{"compound": "Ge3S2Se2Te2", "space_group": "P3m1, #156", "system": "on the lattice of Hf3S2Se2Te2", "method": "r2SCAN+rVV10", "theoretical band gap [eV]": 0.00}
{"compound": "LiSr2AuO4", "space_group": "P4/mmm, #123", "method": "AFQMC", "cohesive energy [eV/atom]": 4.500}
{"compound": "TaCu2Ga3", "space_group": "P4/mmm, #123", "method": "M06-SX", "theoretical band gap [eV]": 0.00}
{"compound": "Ir2ZnGa", "space_group": "P4/mmm, #123", "system": "on the lattice of Ir2ZnAl", "method": "DFT (r2SCAN)", "density of states within about 0.2 eV of the Fermi level [states/eV per atom]": 0.196, "mean Fermi velocity [10⁵ m/s]": 10.90, "Drude plasma energy (mean over directions) [eV]": 6.930, "Drude plasma energy (in the basal plane) [eV]": 7.021, "Drude plasma energy (along c) [eV]": 6.743, "resistivity times mean free path, ρλ (mean over directions) [10⁻¹⁶ Ω m²]": 11.15}
{"compound": "SrZrO2Te", "space_group": "P4mm", "method": "hybrid DFT (HSE06)", "theoretical band gap [eV]": 1.85}
{"compound": "TiNi2", "space_group": "Cmcm, #63", "system": "+2% uniaxial strain along [010]", "method": "HISS", "lowest optical phonon at the zone centre (negative if imaginary) [cm⁻¹]": 52.83}
{"compound": "Ga3Al4P7", "space_group": "I-4m2, #119", "method": "DFT (PBEsol)", "energy of formation [eV per atom]": -0.50}
{"compound": "Zr3C2", "space_group": "P-3m1, #164", "method": "DFT (LDA)", "volume [Å³ per atom]": 14.9}